Relaxed structures from a DFT study of the etch step (*N)SiF3 + H2O(g) → *NH + SiF3(OH)(g) (H2O breaking the last Si-N back bond; once the site has reacted with 2 HF; the site also has a dative bond to *NH2) on β-Si3N4(10-10) with 4.5 NH2 and 4.5 NH per nm²

They can include metastable forms, forms that only their symmetry keeps from distorting, and reference structures, such as a clean host or a free molecule. Many lattices were held, and may come from another functional. Learned potentials proposed many of the starting structures, and made any amorphous part.

A slab (3 F, 30 H, 53 N and 36 Si atoms), relaxed in r2SCAN+rVV10 with the first 48 atoms held:
122
Lattice="11.5584 0 0 -1.5723 11.451 0 0 0 22.5" pbc="T T F"
H 10.957 0.417 6
H 8.768 2.325 6
H 6.58 4.234 6
H 4.391 6.142 6
H 2.203 8.051 6
H 0.014 9.96 6
H 4.838 0.961 7.159
H 2.649 2.869 7.159
H 0.461 4.778 7.159
H 9.831 6.686 7.159
H 7.642 8.595 7.159
H 5.454 10.504 7.159
Si 10.872 0.317 7.477
Si 8.683 2.225 7.477
Si 6.495 4.134 7.477
Si 4.306 6.042 7.477
Si 2.118 7.951 7.477
Si -0.071 9.859 7.477
N 5.232 0.477 7.955
N 9.247 0.663 7.975
N 3.044 2.386 7.955
N 7.058 2.571 7.975
N 0.855 4.294 7.955
N 4.87 4.48 7.975
N 10.225 6.203 7.955
N 2.681 6.388 7.975
N 8.037 8.111 7.955
N 0.493 8.297 7.975
N 5.848 10.02 7.955
N 9.863 10.205 7.975
N 0.355 1.511 8.179
N 9.725 3.42 8.179
N 7.536 5.328 8.179
N 5.348 7.237 8.179
N 3.159 9.145 8.179
N 0.971 11.054 8.179
Si 1.998 1.187 8.629
Si -0.191 3.095 8.629
Si 9.18 5.003 8.629
Si 6.991 6.912 8.629
Si 4.803 8.82 8.629
Si 2.614 10.729 8.629
Si 6.138 1.516 8.997
Si 3.95 3.425 8.997
Si 1.761 5.333 8.997
Si -0.427 7.242 8.997
Si 8.943 9.15 8.997
Si 6.754 11.059 8.997
N 7.259 0.604 9.939
N 5.073 2.518 9.929
N 2.872 4.409 9.941
N 0.691 6.327 9.941
N 10.052 8.232 9.934
N 7.863 10.145 9.939
N 2.115 1.237 10.378
N -0.058 3.187 10.36
N 9.304 5.091 10.364
N 7.109 6.994 10.366
N 4.925 8.898 10.355
N 2.708 10.797 10.377
Si 1.071 2.28 11.313
Si 10.436 4.184 11.314
Si 8.234 6.086 11.32
Si 6.039 7.985 11.329
Si 3.897 9.922 11.311
Si 3.289 0.394 11.365
Si 5.236 2.687 11.642
Si 7.4 0.772 11.657
Si 3.024 4.56 11.661
Si 0.831 6.465 11.668
Si 10.183 8.35 11.653
Si 7.984 10.289 11.653
N 9.032 0.422 12.149
N 6.871 2.359 12.104
N 4.665 4.251 12.115
N 2.474 6.142 12.115
H 0.911 8.758 12.088
N 9.648 9.956 12.065
N 0.228 8.004 12.163
N 4.219 1.493 12.278
N 1.98 3.349 12.307
N -0.212 5.257 12.306
N 9.148 7.159 12.312
N 6.971 9.069 12.286
N 4.796 11.024 12.259
N 0.14 1.264 12.38
N 9.555 3.166 12.41
N 7.365 5.065 12.419
N 5.176 6.952 12.427
N 3.151 8.888 12.458
N 0.819 11.027 12.643
Si -0.888 11.138 12.726
Si 10.082 1.587 12.864
Si 7.921 3.489 12.87
Si 5.729 5.382 12.876
Si 3.531 7.284 12.871
H 0.154 4.798 13.132
H 9.555 6.682 13.109
H 4.5 1.141 13.185
H 2.322 2.914 13.158
H 7.197 8.723 13.209
H 4.882 10.776 13.234
H 2.864 9.399 13.286
F 2.778 11.056 14.349
Si 1.127 10.977 14.386
N -0.81 10.83 14.492
N 10.117 1.318 14.581
N 7.837 3.168 14.564
N 5.626 5.1 14.578
N 3.309 7.047 14.57
H -1.117 9.896 14.746
H 6.913 3.362 14.943
H 4.71 5.346 14.948
H 2.337 7.018 14.857
H 0.201 0.047 15.023
H 9.191 1.393 14.994
H 10.701 2.001 15.058
H 8.518 3.666 15.127
H 6.321 5.601 15.122
F 2.587 0.906 15.217
H 3.792 7.695 15.182
F 1.198 9.553 15.156

A slab (3 F, 30 H, 53 N and 36 Si atoms), relaxed in r2SCAN+rVV10 with the first 48 atoms held:
122
Lattice="11.5584 0 0 -1.5723 11.451 0 0 0 22.5" pbc="T T F"
H 10.957 0.417 6
H 8.768 2.325 6
H 6.58 4.234 6
H 4.391 6.142 6
H 2.203 8.051 6
H 0.014 9.96 6
H 4.838 0.961 7.159
H 2.649 2.869 7.159
H 0.461 4.778 7.159
H 9.831 6.686 7.159
H 7.642 8.595 7.159
H 5.454 10.504 7.159
Si 10.872 0.317 7.477
Si 8.683 2.225 7.477
Si 6.495 4.134 7.477
Si 4.306 6.042 7.477
Si 2.118 7.951 7.477
Si -0.071 9.859 7.477
N 5.232 0.477 7.955
N 9.247 0.663 7.975
N 3.044 2.386 7.955
N 7.058 2.571 7.975
N 0.855 4.294 7.955
N 4.87 4.48 7.975
N 10.225 6.203 7.955
N 2.681 6.388 7.975
N 8.037 8.111 7.955
N 0.493 8.297 7.975
N 5.848 10.02 7.955
N 9.863 10.205 7.975
N 0.355 1.511 8.179
N 9.725 3.42 8.179
N 7.536 5.328 8.179
N 5.348 7.237 8.179
N 3.159 9.145 8.179
N 0.971 11.054 8.179
Si 1.998 1.187 8.629
Si -0.191 3.095 8.629
Si 9.18 5.003 8.629
Si 6.991 6.912 8.629
Si 4.803 8.82 8.629
Si 2.614 10.729 8.629
Si 6.138 1.516 8.997
Si 3.95 3.425 8.997
Si 1.761 5.333 8.997
Si -0.427 7.242 8.997
Si 8.943 9.15 8.997
Si 6.754 11.059 8.997
N 7.263 0.615 9.931
N 5.068 2.513 9.937
N 2.877 4.416 9.937
N 0.69 6.323 9.94
N 10.053 8.237 9.947
N 7.86 10.137 9.945
N 2.12 1.274 10.354
N -0.066 3.17 10.363
N 9.303 5.081 10.36
N 7.123 6.999 10.355
N 4.892 8.883 10.376
N 2.743 10.789 10.377
Si 3.268 0.391 11.301
Si 1.05 2.251 11.328
Si 10.43 4.166 11.314
Si 8.241 6.08 11.312
Si 6.062 7.993 11.308
Si 3.904 9.942 11.365
Si 7.423 0.788 11.643
Si 3.009 4.534 11.65
Si 5.221 2.649 11.656
Si 0.804 6.461 11.664
Si 10.17 8.365 11.679
Si 7.994 10.294 11.668
N 9.043 0.435 12.119
N 6.862 2.358 12.124
N 4.642 4.216 12.134
N 2.469 6.141 12.095
H 0.861 8.785 12.068
N 9.624 9.951 12.146
N 0.223 7.994 12.169
N 4.199 1.446 12.281
N 1.97 3.339 12.302
N -0.216 5.245 12.291
N 9.131 7.158 12.303
N 6.948 9.082 12.293
N 4.835 11.039 12.276
N 0.161 1.235 12.42
N 9.553 3.155 12.413
N 7.358 5.055 12.397
N 5.194 6.916 12.365
N 0.762 10.917 12.397
Si 3.567 7.27 12.736
N 3.234 8.945 12.655
Si 5.727 5.354 12.843
Si 10.1 1.577 12.889
Si 7.928 3.493 12.881
Si -0.86 11.098 12.868
H 2.315 2.899 13.146
H 4.482 1.02 13.156
H 0.007 4.881 13.207
H 9.403 6.772 13.198
H 7.188 8.719 13.207
H 1.312 10.607 13.189
H 5.14 10.679 13.171
Si 3.157 9.261 14.39
F 2.877 10.889 14.354
N 3.406 7.31 14.521
N 10.056 1.384 14.604
N 7.896 3.341 14.594
N 5.55 5.206 14.563
N -0.885 10.824 14.575
H 4.959 4.447 14.877
H 2.595 6.839 14.907
H -1.359 9.989 14.889
H 10.859 0.861 14.951
H 9.217 0.965 14.986
H 7.117 2.876 15.038
H 8.769 3.031 15.009
H 4.243 6.942 14.979
H 6.427 5.152 15.071
H -0.01 10.91 15.076
F 1.773 9.029 15.198
F 4.549 9.447 15.185

A slab (3 F, 30 H, 53 N and 36 Si atoms), relaxed in r2SCAN+rVV10 with the first 48 atoms held:
122
Lattice="11.5584 0 0 -1.5723 11.451 0 0 0 22.5" pbc="T T F"
H 10.957 0.417 6
H 8.768 2.325 6
H 6.58 4.234 6
H 4.391 6.142 6
H 2.203 8.051 6
H 0.014 9.96 6
H 4.838 0.961 7.159
H 2.649 2.869 7.159
H 0.461 4.778 7.159
H 9.831 6.686 7.159
H 7.642 8.595 7.159
H 5.454 10.504 7.159
Si 10.872 0.317 7.477
Si 8.683 2.225 7.477
Si 6.495 4.134 7.477
Si 4.306 6.042 7.477
Si 2.118 7.951 7.477
Si -0.071 9.859 7.477
N 5.232 0.477 7.955
N 9.247 0.663 7.975
N 3.044 2.386 7.955
N 7.058 2.571 7.975
N 0.855 4.294 7.955
N 4.87 4.48 7.975
N 10.225 6.203 7.955
N 2.681 6.388 7.975
N 8.037 8.111 7.955
N 0.493 8.297 7.975
N 5.848 10.02 7.955
N 9.863 10.205 7.975
N 0.355 1.511 8.179
N 9.725 3.42 8.179
N 7.536 5.328 8.179
N 5.348 7.237 8.179
N 3.159 9.145 8.179
N 0.971 11.054 8.179
Si 1.998 1.187 8.629
Si -0.191 3.095 8.629
Si 9.18 5.003 8.629
Si 6.991 6.912 8.629
Si 4.803 8.82 8.629
Si 2.614 10.729 8.629
Si 6.138 1.516 8.997
Si 3.95 3.425 8.997
Si 1.761 5.333 8.997
Si -0.427 7.242 8.997
Si 8.943 9.15 8.997
Si 6.754 11.059 8.997
N 7.264 0.614 9.931
N 5.065 2.511 9.935
N 2.878 4.417 9.937
N 0.69 6.323 9.939
N 10.053 8.235 9.944
N 7.86 10.138 9.946
N 2.121 1.277 10.352
N -0.068 3.172 10.364
N 9.302 5.083 10.362
N 7.121 6.998 10.358
N 4.892 8.884 10.376
N 2.746 10.792 10.375
Si 3.266 0.39 11.298
Si 1.046 2.248 11.327
Si 10.427 4.167 11.316
Si 8.239 6.081 11.316
Si 6.062 7.997 11.311
Si 3.905 9.945 11.364
Si 7.43 0.784 11.645
Si 5.215 2.645 11.651
Si 3.008 4.533 11.651
Si 0.803 6.46 11.663
Si 10.167 8.364 11.676
Si 7.995 10.301 11.671
N 9.05 0.442 12.134
N 6.855 2.354 12.102
N 4.642 4.213 12.139
N 2.468 6.141 12.091
H 0.856 8.785 12.061
N 9.625 9.947 12.139
N 0.221 7.992 12.168
N 4.191 1.447 12.283
N 1.966 3.34 12.302
N -0.216 5.244 12.298
N 9.133 7.153 12.311
N 6.951 9.084 12.291
N 4.836 11.041 12.276
N 0.159 1.23 12.411
N 9.545 3.162 12.413
N 7.357 5.056 12.41
N 5.194 6.922 12.374
N 0.759 10.909 12.385
Si 3.56 7.274 12.735
N 3.23 8.95 12.653
Si 5.721 5.357 12.843
Si 10.107 1.594 12.917
Si 7.915 3.476 12.86
Si -0.863 11.097 12.856
H 2.316 2.893 13.142
H 4.485 1.013 13.151
H 0.071 4.831 13.176
H 9.474 6.722 13.161
H 7.176 8.737 13.214
H 1.301 10.605 13.184
H 5.123 10.697 13.183
F 2.878 10.895 14.349
Si 3.138 9.265 14.389
N 7.826 3.156 14.538
N 3.365 7.317 14.516
N 10.145 1.469 14.624
N 5.492 5.23 14.563
N -0.914 10.809 14.56
H -1.238 9.892 14.837
H 5.019 4.394 14.881
H 2.539 6.85 14.875
H 10.806 0.769 14.958
H 6.969 2.91 15.005
H 4.183 6.925 14.987
H 9.257 1.387 15.096
H 6.32 5.365 15.129
H -0.085 11.034 15.096
H 8.552 3.448 15.174
F 1.746 9.049 15.188
F 4.524 9.435 15.196

A slab (3 F, 30 H, 53 N and 36 Si atoms), relaxed in r2SCAN+rVV10 with the first 48 atoms held:
122
Lattice="11.5584 0 0 -1.5723 11.451 0 0 0 25" pbc="T T F"
H 10.957 0.417 6
H 8.768 2.325 6
H 6.58 4.234 6
H 4.391 6.142 6
H 2.203 8.051 6
H 0.014 9.96 6
H 4.838 0.961 7.159
H 2.649 2.869 7.159
H 0.461 4.778 7.159
H 9.831 6.686 7.159
H 7.642 8.595 7.159
H 5.454 10.504 7.159
Si 10.872 0.317 7.477
Si 8.683 2.225 7.477
Si 6.495 4.134 7.477
Si 4.306 6.042 7.477
Si 2.118 7.951 7.477
Si -0.071 9.859 7.477
N 5.232 0.477 7.955
N 9.247 0.663 7.975
N 3.044 2.386 7.955
N 7.058 2.571 7.975
N 0.855 4.294 7.955
N 4.87 4.48 7.975
N 10.225 6.203 7.955
N 2.681 6.388 7.975
N 8.037 8.111 7.955
N 0.493 8.297 7.975
N 5.848 10.02 7.955
N 9.863 10.205 7.975
N 0.355 1.511 8.179
N 9.725 3.42 8.179
N 7.536 5.328 8.179
N 5.348 7.237 8.179
N 3.159 9.145 8.179
N 0.971 11.054 8.179
Si 1.998 1.187 8.629
Si -0.191 3.095 8.629
Si 9.18 5.003 8.629
Si 6.991 6.912 8.629
Si 4.803 8.82 8.629
Si 2.614 10.729 8.629
Si 6.138 1.516 8.997
Si 3.95 3.425 8.997
Si 1.761 5.333 8.997
Si -0.427 7.242 8.997
Si 8.943 9.15 8.997
Si 6.754 11.059 8.997
N 7.259 0.604 9.939
N 5.072 2.518 9.929
N 2.872 4.409 9.94
N 0.692 6.327 9.941
N 10.052 8.232 9.934
N 7.863 10.144 9.939
N 2.115 1.238 10.378
N -0.058 3.187 10.36
N 9.304 5.091 10.364
N 7.108 6.994 10.365
N 4.924 8.898 10.355
N 2.708 10.797 10.377
Si 1.072 2.28 11.312
Si 10.436 4.184 11.314
Si 8.234 6.086 11.32
Si 6.038 7.984 11.328
Si 3.896 9.922 11.312
Si 3.29 0.395 11.364
Si 5.236 2.688 11.641
Si 7.399 0.771 11.657
Si 3.024 4.56 11.66
Si 0.83 6.465 11.668
Si 10.183 8.35 11.654
Si 7.983 10.287 11.654
N 6.871 2.359 12.102
N 4.666 4.253 12.113
N 2.474 6.143 12.113
H 0.911 8.758 12.09
N 9.647 9.956 12.067
N 9.031 0.42 12.15
N 0.227 8.003 12.165
N 4.218 1.495 12.277
N 1.98 3.349 12.307
N -0.212 5.255 12.307
N 9.148 7.158 12.31
N 6.969 9.069 12.284
N 4.794 11.026 12.259
N 0.141 1.264 12.379
N 9.554 3.165 12.408
N 7.366 5.065 12.42
N 5.176 6.953 12.428
N 3.151 8.888 12.459
N 0.82 11.026 12.642
Si -0.888 11.138 12.724
Si 10.083 1.586 12.863
Si 7.921 3.488 12.869
Si 5.729 5.383 12.877
Si 3.53 7.284 12.871
H 0.16 4.794 13.128
H 9.546 6.687 13.114
H 4.496 1.146 13.186
H 2.329 2.91 13.153
H 7.163 8.745 13.222
H 4.858 10.795 13.24
H 2.859 9.397 13.286
F 2.78 11.062 14.346
Si 1.129 10.98 14.383
N -0.808 10.83 14.492
N 10.118 1.318 14.58
N 7.837 3.165 14.563
N 5.626 5.1 14.578
N 3.309 7.045 14.57
H -1.115 9.896 14.746
H 6.912 3.357 14.942
H 4.711 5.352 14.949
H 2.337 7.015 14.858
H 0.204 0.048 15.023
H 9.193 1.396 14.994
H 10.705 2 15.056
H 8.516 3.664 15.126
H 6.325 5.594 15.122
F 2.588 0.911 15.209
H 3.792 7.693 15.182
F 1.204 9.556 15.154

A slab (3 F, 32 H, 53 N, 1 O and 36 Si atoms), relaxed in r2SCAN+rVV10 with the first 48 atoms held:
125
Lattice="11.5584 0 0 -1.5723 11.451 0 0 0 25" pbc="T T F"
H 10.957 0.417 6
H 8.768 2.325 6
H 6.58 4.234 6
H 4.391 6.142 6
H 2.203 8.051 6
H 0.014 9.96 6
H 4.838 0.961 7.159
H 2.649 2.869 7.159
H 0.461 4.778 7.159
H 9.831 6.686 7.159
H 7.642 8.595 7.159
H 5.454 10.504 7.159
Si 10.872 0.317 7.477
Si 8.683 2.225 7.477
Si 6.495 4.134 7.477
Si 4.306 6.042 7.477
Si 2.118 7.951 7.477
Si -0.071 9.859 7.477
N 5.232 0.477 7.955
N 9.247 0.663 7.975
N 3.044 2.386 7.955
N 7.058 2.571 7.975
N 0.855 4.294 7.955
N 4.87 4.48 7.975
N 10.225 6.203 7.955
N 2.681 6.388 7.975
N 8.037 8.111 7.955
N 0.493 8.297 7.975
N 5.848 10.02 7.955
N 9.863 10.205 7.975
N 0.355 1.511 8.179
N 9.725 3.42 8.179
N 7.536 5.328 8.179
N 5.348 7.237 8.179
N 3.159 9.145 8.179
N 0.971 11.054 8.179
Si 1.998 1.187 8.629
Si -0.191 3.095 8.629
Si 9.18 5.003 8.629
Si 6.991 6.912 8.629
Si 4.803 8.82 8.629
Si 2.614 10.729 8.629
Si 6.138 1.516 8.997
Si 3.95 3.425 8.997
Si 1.761 5.333 8.997
Si -0.427 7.242 8.997
Si 8.943 9.15 8.997
Si 6.754 11.059 8.997
N 7.262 0.602 9.945
N 5.077 2.516 9.93
N 2.871 4.412 9.949
N 0.7 6.334 9.945
N 10.053 8.228 9.936
N 7.873 10.142 9.944
N 4.929 8.917 10.346
N 2.088 1.229 10.37
N -0.071 3.194 10.36
N 9.295 5.101 10.366
N 7.105 7.013 10.366
N 2.695 10.815 10.365
Si 1.05 2.264 11.307
Si 10.424 4.189 11.317
Si 8.226 6.095 11.322
Si 6.039 8.004 11.324
Si 3.893 9.946 11.281
Si 3.242 0.365 11.384
Si 5.225 2.66 11.644
Si 10.168 8.366 11.648
Si 7.389 0.766 11.671
Si 3.008 4.53 11.673
Si 0.828 6.44 11.67
Si 7.986 10.293 11.664
H 0.901 8.755 11.783
N 6.863 2.359 12.122
N 4.651 4.224 12.123
N 0.254 8.03 12.116
N 9.648 9.959 12.094
N 9.022 0.418 12.159
N 2.465 6.113 12.168
N 4.204 1.47 12.26
N 1.959 3.329 12.311
N -0.214 5.252 12.315
N 9.164 7.158 12.283
N 6.962 9.079 12.288
N 4.785 11.017 12.273
N 0.119 1.266 12.378
N 9.535 3.173 12.406
N 7.335 5.09 12.425
N 5.154 6.969 12.419
N 3.108 8.886 12.365
N 0.806 10.983 12.635
Si -0.867 11.151 12.744
Si 3.507 7.32 12.842
Si 10.069 1.591 12.866
Si 7.906 3.508 12.875
Si 5.685 5.39 12.854
H 0.169 4.773 13.121
H 2.673 9.416 13.111
H 2.24 2.893 13.184
H 6.628 9.207 13.233
H 4.424 11.118 13.214
H 4.066 1.44 13.263
H 9.22 6.938 13.267
H 0.606 8.619 13.64
F 2.736 10.798 14.42
N 5.451 5.101 14.538
O 0.916 9.025 14.516
N -0.815 10.916 14.532
N 10.075 1.344 14.583
N 7.841 3.24 14.58
N 3.146 7.379 14.563
Si 1.09 10.951 14.565
F 2.659 1.171 14.657
H 1.724 8.476 14.745
H 4.661 4.555 14.845
H -1.189 10.037 14.875
H 0.27 0.204 15.038
H 9.142 1.401 14.984
H 6.95 3.522 14.977
H 3.034 6.483 15.022
H 10.64 2.035 15.071
H 8.576 3.707 15.101
H 3.809 7.925 15.108
H 5.775 5.732 15.255
F 1.124 10.768 16.195

A slab (3 F, 32 H, 53 N, 1 O and 36 Si atoms), relaxed in r2SCAN+rVV10 with the first 48 atoms held:
125
Lattice="11.5584 0 0 -1.5723 11.451 0 0 0 25" pbc="T T F"
H 10.957 0.417 6
H 8.768 2.325 6
H 6.58 4.234 6
H 4.391 6.142 6
H 2.203 8.051 6
H 0.014 9.96 6
H 4.838 0.961 7.159
H 2.649 2.869 7.159
H 0.461 4.778 7.159
H 9.831 6.686 7.159
H 7.642 8.595 7.159
H 5.454 10.504 7.159
Si 10.872 0.317 7.477
Si 8.683 2.225 7.477
Si 6.495 4.134 7.477
Si 4.306 6.042 7.477
Si 2.118 7.951 7.477
Si -0.071 9.859 7.477
N 5.232 0.477 7.955
N 9.247 0.663 7.975
N 3.044 2.386 7.955
N 7.058 2.571 7.975
N 0.855 4.294 7.955
N 4.87 4.48 7.975
N 10.225 6.203 7.955
N 2.681 6.388 7.975
N 8.037 8.111 7.955
N 0.493 8.297 7.975
N 5.848 10.02 7.955
N 9.863 10.205 7.975
N 0.355 1.511 8.179
N 9.725 3.42 8.179
N 7.536 5.328 8.179
N 5.348 7.237 8.179
N 3.159 9.145 8.179
N 0.971 11.054 8.179
Si 1.998 1.187 8.629
Si -0.191 3.095 8.629
Si 9.18 5.003 8.629
Si 6.991 6.912 8.629
Si 4.803 8.82 8.629
Si 2.614 10.729 8.629
Si 6.138 1.516 8.997
Si 3.95 3.425 8.997
Si 1.761 5.333 8.997
Si -0.427 7.242 8.997
Si 8.943 9.15 8.997
Si 6.754 11.059 8.997
N 7.26 0.608 9.941
N 5.063 2.505 9.942
N 2.871 4.408 9.945
N 0.688 6.324 9.944
N 10.052 8.236 9.945
N 7.868 10.145 9.946
N 2.114 1.267 10.349
N -0.071 3.174 10.358
N 9.297 5.081 10.365
N 7.101 6.984 10.367
N 4.92 8.89 10.362
N 2.761 10.827 10.358
Si 3.277 0.396 11.29
Si 1.056 2.262 11.31
Si 10.422 4.164 11.313
Si 8.22 6.065 11.319
Si 6.027 7.966 11.33
Si 3.897 9.925 11.317
Si 7.385 0.757 11.665
Si 5.214 2.661 11.661
Si 3.004 4.539 11.67
Si 0.81 6.444 11.676
Si 10.161 8.341 11.674
Si 7.976 10.27 11.671
H 0.861 8.745 12.022
N 6.85 2.339 12.117
N 4.642 4.222 12.14
N 2.453 6.123 12.129
N 9.619 9.933 12.148
N 9.01 0.399 12.153
N 0.206 7.978 12.184
N 4.192 1.448 12.271
N 1.953 3.335 12.299
N -0.24 5.241 12.312
N 9.118 7.144 12.32
N 6.944 9.053 12.309
N 4.793 10.999 12.308
N 0.139 1.223 12.364
N 9.544 3.134 12.4
N 7.349 5.04 12.412
N 5.159 6.928 12.422
N 0.771 10.9 12.375
N 3.138 8.879 12.455
Si -0.856 11.113 12.771
Si 10.082 1.555 12.853
Si 7.913 3.466 12.873
Si 5.714 5.357 12.879
Si 3.517 7.266 12.87
H 0.123 4.781 13.139
H 9.533 6.658 13.108
H 7.324 8.594 13.129
H 5.218 10.505 13.084
H 2.162 2.979 13.226
H 1.278 10.591 13.203
H 4.227 1.255 13.263
H 2.753 9.355 13.264
N 10.111 1.253 14.563
N 7.864 3.159 14.568
N 5.626 5.065 14.578
N 3.308 7.042 14.57
N -0.837 10.858 14.568
H -0.839 9.855 14.755
H 2.356 7.011 14.911
H 9.805 11.221 14.887
H 9.198 1.374 14.993
F 1.775 1.614 14.956
H 6.956 3.364 14.977
H 4.701 5.228 14.964
H 10.769 1.847 15.063
H 8.576 3.633 15.112
H 6.297 5.576 15.141
O 1.578 10.529 15.121
H 3.88 7.583 15.205
H 2.435 10.631 15.55
Si 2.093 0.226 15.731
F 3.25 0.914 16.666
F -0.449 11.326 16.96

A slab (3 F, 32 H, 53 N, 1 O and 36 Si atoms), relaxed in r2SCAN+rVV10 with the first 48 atoms held:
125
Lattice="11.5584 0 0 -1.5723 11.451 0 0 0 25" pbc="T T F"
H 10.957 0.417 6
H 8.768 2.325 6
H 6.58 4.234 6
H 4.391 6.142 6
H 2.203 8.051 6
H 0.014 9.96 6
H 4.838 0.961 7.159
H 2.649 2.869 7.159
H 0.461 4.778 7.159
H 9.831 6.686 7.159
H 7.642 8.595 7.159
H 5.454 10.504 7.159
Si 10.872 0.317 7.477
Si 8.683 2.225 7.477
Si 6.495 4.134 7.477
Si 4.306 6.042 7.477
Si 2.118 7.951 7.477
Si -0.071 9.859 7.477
N 5.232 0.477 7.955
N 9.247 0.663 7.975
N 3.044 2.386 7.955
N 7.058 2.571 7.975
N 0.855 4.294 7.955
N 4.87 4.48 7.975
N 10.225 6.203 7.955
N 2.681 6.388 7.975
N 8.037 8.111 7.955
N 0.493 8.297 7.975
N 5.848 10.02 7.955
N 9.863 10.205 7.975
N 0.355 1.511 8.179
N 9.725 3.42 8.179
N 7.536 5.328 8.179
N 5.348 7.237 8.179
N 3.159 9.145 8.179
N 0.971 11.054 8.179
Si 1.998 1.187 8.629
Si -0.191 3.095 8.629
Si 9.18 5.003 8.629
Si 6.991 6.912 8.629
Si 4.803 8.82 8.629
Si 2.614 10.729 8.629
Si 6.138 1.516 8.997
Si 3.95 3.425 8.997
Si 1.761 5.333 8.997
Si -0.427 7.242 8.997
Si 8.943 9.15 8.997
Si 6.754 11.059 8.997
N 7.259 0.604 9.94
N 5.072 2.517 9.929
N 2.877 4.415 9.936
N 0.688 6.322 9.943
N 10.051 8.229 9.939
N 7.864 10.144 9.942
N 2.122 1.246 10.379
N -0.051 3.203 10.359
N 9.291 5.085 10.359
N 7.1 6.99 10.363
N 4.918 8.895 10.355
N 2.708 10.794 10.378
Si 1.064 2.282 11.307
Si 10.428 4.184 11.312
Si 8.226 6.078 11.314
Si 6.032 7.979 11.328
Si 3.894 9.917 11.315
Si 3.287 0.388 11.362
Si 5.241 2.689 11.638
Si 7.399 0.769 11.661
Si 3.02 4.564 11.656
Si 0.825 6.459 11.671
Si 10.181 8.344 11.661
Si 7.98 10.285 11.66
N 6.867 2.356 12.106
N 4.662 4.249 12.109
N 2.471 6.138 12.107
H 0.908 8.751 12.12
N 9.643 9.947 12.082
N 9.025 0.415 12.163
N 0.224 7.995 12.177
N 0.124 1.257 12.344
N 4.211 1.498 12.287
N 2.022 3.308 12.339
N -0.199 5.238 12.285
N 9.135 7.156 12.297
N 6.955 9.071 12.283
N 4.782 11.03 12.261
N 9.544 3.164 12.395
N 7.358 5.064 12.419
N 5.168 6.95 12.429
N 3.152 8.885 12.466
N 0.814 11.033 12.642
Si -0.895 11.143 12.723
H 2.666 2.681 12.838
Si 10.08 1.591 12.869
Si 7.918 3.488 12.873
Si 5.723 5.381 12.878
Si 3.522 7.278 12.875
H 4.553 1.096 13.153
H 9.392 6.781 13.2
H 7.12 8.765 13.232
H 4.878 10.775 13.234
H -0.151 5.027 13.275
H 2.841 9.394 13.286
H 1.141 3.581 13.938
F 2.774 11.063 14.342
Si 1.119 11.011 14.388
N -0.813 10.892 14.497
N 10.16 1.363 14.583
N 7.847 3.172 14.564
N 5.624 5.1 14.579
N 3.278 7.022 14.565
O 0.658 3.703 14.794
H 2.317 6.843 14.831
H -1.129 9.976 14.797
H 0.191 0.145 14.982
H 9.248 1.399 15.027
H 10.73 2.115 14.978
H 6.937 3.376 14.967
H 4.718 5.379 14.952
H 8.565 3.62 15.121
H 6.339 5.577 15.118
F 2.612 0.954 15.201
H 3.668 7.703 15.206
F 1.176 9.595 15.172
H 1.312 3.476 15.464
